Computed values

vacant arsenic site near the boundary between the Al2O3 overlayer and gallium-terminated GaAs(001), 1.7 Å into the GaAs from interface 1, the upper cation-terminated (001) face of GaAs against Al2O3 by hybrid DFT (HSE06) (remark: one site in one model; one charge is only metastable; the defect moves or rebonds away from this site; includes a wider rearrangement of the stack; a lower state of another sort isn't counted; this method missed its lab check) => energy of the +2/+1 transition level relative to the valence-band edge of GaAs -0.11 eV
an As vacancy near the interface of HfO2 on GaAs(110), 7.1 Å into the GaAs from interface 1, the upper (110) face of GaAs against HfO2, at a site bonded to 4 Ga by DFT (r2SCAN) (remark: one site in one model; one charge is only metastable; the defect moves or rebonds away from this site; the same calculation in HSE06 missed its lab check) => energy of the -1/-2 transition level relative to the valence-band edge of GaAs 0.89 eV
V_As near the Al0.25Ga0.75As/GaAs(001) interface, with the Al0.25Ga0.75As pseudomorphic, 3.5 Å into the GaAs from interface 1, at a site bonded to 4 Ga by DFT (r2SCAN) (remark: one site in one model; the defect moves or rebonds away from this site; not converged with the cell's size; the same calculation in HSE06 missed its lab check) => energy of the -1/-3 transition level relative to the valence-band edge of GaAs 0.62 eV